Simulation summary

formula  space group  theory  remark  formation enthalpy [eV/atom]  measured
Ti2TaSi2  P4/mbm  GGA-PBEsol  -  -0.82  -
ordered BiSe0.5S0.5  R3m  optB88-vdW  doubtful: it includes the strain energy of another functional's geometry  -0.20  -
Mo6SiAs  Pm-3  LAK  -  -0.15  -
K2SrCdNiS4  Cm  MACE-MPA-0 (machine-learned potential)  -  -1.01  -
Cs2SrSn2S4  C2/m  GGA-PBEsol  -  -1.15  -
rock-salt ScN  Fm-3m  WC  -  -2.34  formation enthalpy = -75 kcal/mol (298 K)
LaCuC2  Cmcm  rMS-RPBEl  doubtful: it includes the strain energy of another functional's geometry  0.03  -
InAl2NSb2  Cm  MS-B86bl  -  -0.18  -
ScPdNi4  F-43m  HSE  -  -0.30  -
PdTl2Br6  Fm-3m  BLYP  -  -0.74  -
Cu2N2C2SO  Pm  rVV10  -  -0.10  -
RbPtO6I  P312  r²SCAN  -  -0.80  -
CaPbCdO2I2  Cm  r²SCAN  -  -1.65  -
In3Al2SbS6  C2/m  GGA-PBEsol  -  -0.60  -
Na2PbGeTe2Se2  Fmm2  GGA-PBEsol  -  -0.56  -
ScIn2AlN4  Amm2  r2SCAN+rVV10  doubtful: it includes the strain energy of another functional's geometry  -0.93  -